PBEsol + non-self-consistent spin-orbit coupling on rescaled r²SCAN geometries run on cubic AlOs (Pm3̄m), free-standing [100] nanowire (d = 0.96 nm), 16-atom Al₈Os₈ repeat unit, axial transport at 300 K (remark: not checked against measurements; partly reconstructed from the ideal cut) finished: ballistic conductance at E − E_F = -0.2 eV = 6.17 G₀, ballistic conductance at E − E_F = -0.1 eV = 6.56 G₀, ballistic conductance at E − E_F = +0.1 eV = 7.53 G₀, ballistic conductance at E − E_F = +0.2 eV = 7.28 G₀
r2SCAN meta-GGA run on cubic ruthenium monosilicide (Pm3̄m), free-standing [110] nanowire (d = 0.96 nm), 24-atom Ru₁₂Si₁₂ repeat unit, axial transport at 300 K (remark: not checked against measurements) finished: ballistic conductance at E − E_F = -0.2 eV = 7.24 G₀, ballistic conductance at E − E_F = -0.1 eV = 7.00 G₀, ballistic conductance at E − E_F = +0.1 eV = 6.71 G₀, ballistic conductance at E − E_F = +0.2 eV = 6.08 G₀
PBEsol on rescaled r²SCAN geometries run on cubic nickel monoaluminide (Pm3̄m), free-standing [110] nanowire (d = 1.94 nm), 102-atom Al₅₁Ni₅₁ repeat unit, axial transport at 300 K (remark: not checked against measurements) finished: ballistic conductance at E − E_F = -0.2 eV = 23.1 G₀, ballistic conductance at E − E_F = -0.1 eV = 23.0 G₀, ballistic conductance at E − E_F = +0.1 eV = 22.1 G₀, ballistic conductance at E − E_F = +0.2 eV = 24.4 G₀
RPBE on rescaled r²SCAN geometries run on tetragonal ditantalum silicide (I4/mcm), free-standing [110] nanowire (d = 0.65 nm), 18-atom Ta₁₂Si₆ repeat unit, axial transport at 300 K (remark: not checked against measurements) finished: ballistic conductance at E − E_F = -0.2 eV = 1.00 G₀, ballistic conductance at E − E_F = -0.1 eV = 0.982 G₀, ballistic conductance at E − E_F = +0.1 eV = 1.93 G₀, ballistic conductance at E − E_F = +0.2 eV = 2.56 G₀
RPBE on rescaled r²SCAN geometries run on Cu3Al (Pmmn), free-standing 0.98 nm diameter [001] nanowire, with the a axis shorter than b, 28 atoms per repeat, as Al7Cu21, 300 K, current along the wire (remark: not checked against measurements; very sensitive to the Fermi level) finished: ballistic conductance G_b = 5.17 G₀, specific ballistic conductance G_b/A = 0.508 ×10¹⁵ S/m², ballistic conductance per unit area relative to bulk = 0.543, σ/σ_bulk (same constant τ) = 0.362
PBEsol + non-self-consistent spin-orbit coupling on rescaled r²SCAN geometries run on cubic tantalum nitride (Fm3̄m), free-standing [100] nanowire (d = 0.74 nm), 18-atom Ta₉N₉ repeat unit, axial transport at 300 K (remark: not checked against measurements) finished: ballistic conductance G_b = 5.99 G₀, specific ballistic conductance G_b/A = 1.08 ×10¹⁵ S/m², ballistic conductance per unit area relative to bulk = 0.763, σ/σ_bulk (same constant τ) = 0.606
PBEsol + non-self-consistent spin-orbit coupling on rescaled r²SCAN geometries run on Al3Ir (P63/mmc), free-standing 0.63 nm diameter [0001] nanowire, 16 atoms per repeat, as Al12Ir4, 300 K, current along the wire (remark: not checked against measurements; partly reconstructed from the ideal cut; very sensitive to the Fermi level) finished: ballistic conductance at E − E_F = -0.2 eV = 2.22 G₀, ballistic conductance at E − E_F = -0.1 eV = 2.46 G₀, ballistic conductance at E − E_F = +0.1 eV = 1.94 G₀, ballistic conductance at E − E_F = +0.2 eV = 1.51 G₀
r2SCAN meta-GGA run on hexagonal tantalum disilicide (P6₂22), free-standing [0001] nanowire (d = 0.87 nm), 27-atom Ta₉Si₁₈ repeat unit, axial transport at 300 K (remark: not checked against measurements; partly reconstructed from the ideal cut; magnetic here, unlike the bulk, perhaps spuriously) finished: ballistic conductance G_b = 1.55 G₀, specific ballistic conductance G_b/A = 0.201 ×10¹⁵ S/m², ballistic conductance per unit area relative to bulk = 0.604, σ/σ_bulk (same constant τ) = 0.215, majority-spin fraction of the ballistic conductance = 43 %
PBEsol + non-self-consistent spin-orbit coupling on rescaled r²SCAN geometries run on tetragonal ditungsten nitride (I4₁/amd), free-standing [110] nanowire (d = 0.48 nm), 9-atom W₆N₃ repeat unit, axial transport at 300 K (remark: not checked against measurements; partly reconstructed from the ideal cut; functionals differ widely on its moments) finished: ballistic conductance G_b = 1.17 G₀, specific ballistic conductance G_b/A = 0.511 ×10¹⁵ S/m², ballistic conductance per unit area relative to bulk = 0.579, σ/σ_bulk (same constant τ) = 0.349
PBEsol on rescaled r²SCAN geometries run on tetragonal titanium aluminide (P4/mmm), free-standing [110] nanowire (d = 1.71 nm), Miller indices referred to the four-atom cell, 40 atoms per repeat, Al₂₀Ti₂₀, at 300 K, current parallel to the wire axis (remark: not checked against measurements) finished: ballistic conductance G_b = 15.5 G₀, specific ballistic conductance G_b/A = 0.532 ×10¹⁵ S/m², ballistic conductance per unit area relative to bulk = 0.599, σ/σ_bulk (same constant τ) = 0.357, majority-spin fraction of the ballistic conductance = 46 %
PBEsol on rescaled r²SCAN geometries run on cubic hafnium nitride (Fm3̄m), free-standing [110] nanowire (d = 0.43 nm), 4-atom Hf₂N₂ repeat unit, axial transport at 300 K (remark: not checked against measurements; gapped, so only thermal carriers conduct and the value is very unsure; another spin state competes) finished: ballistic conductance G_b = 0.0005 G₀, specific ballistic conductance G_b/A = 0.0003 ×10¹⁵ S/m², ballistic conductance per unit area relative to bulk = 0.0002, σ/σ_bulk (same constant τ) = 0.000
PBEsol on rescaled r²SCAN geometries run on Re (P63/mmc), free-standing 1.25 nm diameter [0001] nanowire, 37 atoms per repeat, 300 K, current along the wire (remark: not checked against measurements) finished: ballistic conductance at E − E_F = -0.2 eV = 13.3 G₀, ballistic conductance at E − E_F = -0.1 eV = 14.4 G₀, ballistic conductance at E − E_F = +0.1 eV = 9.91 G₀, ballistic conductance at E − E_F = +0.2 eV = 11.3 G₀
PBEsol on rescaled r²SCAN geometries run on CoSi (P213), free-standing 1.32 nm diameter [111] nanowire, 98 atoms per repeat, as Co49Si49, 300 K, current along the wire (remark: not checked against measurements) finished: ballistic conductance at E − E_F = -0.2 eV = 4.18 G₀, ballistic conductance at E − E_F = -0.1 eV = 4.18 G₀, ballistic conductance at E − E_F = +0.1 eV = 3.48 G₀, ballistic conductance at E − E_F = +0.2 eV = 3.29 G₀
r2SCAN meta-GGA run on orthorhombic hafnium disilicide (Cmcm), free-standing [100] nanowire (d = 0.92 nm), 15-atom Hf₅Si₁₀ repeat unit, axial transport at 300 K (remark: not checked against measurements; partly reconstructed from the ideal cut; magnetic here, unlike the bulk, perhaps spuriously; its moments gain little, and may vanish with more k-points) finished: ballistic conductance G_b = 2.02 G₀, specific ballistic conductance G_b/A = 0.237 ×10¹⁵ S/m², ballistic conductance per unit area relative to bulk = 0.647, σ/σ_bulk (same constant τ) = 0.388, majority-spin fraction of the ballistic conductance = 46 %
r2SCAN meta-GGA run on orthorhombic rhodium silicide (Pnma), free-standing [100] nanowire (d = 0.94 nm), 28-atom Rh₁₄Si₁₄ repeat unit, axial transport at 300 K (remark: not checked against measurements; partly reconstructed from the ideal cut; very sensitive to the Fermi level) finished: ballistic conductance at E − E_F = -0.2 eV = 2.17 G₀, ballistic conductance at E − E_F = -0.1 eV = 1.11 G₀, ballistic conductance at E − E_F = +0.1 eV = 3.15 G₀, ballistic conductance at E − E_F = +0.2 eV = 1.81 G₀
r2SCAN meta-GGA run on cubic gold (Fm3̄m), free-standing [110] nanowire (d = 2.05 nm), 55-atom repeat unit, axial transport at 300 K (remark: not checked against measurements) finished: ballistic conductance G_b = 36.0 G₀, specific ballistic conductance G_b/A = 0.842 ×10¹⁵ S/m², ballistic conductance per unit area relative to bulk = 0.933, σ/σ_bulk (same constant τ) = 0.843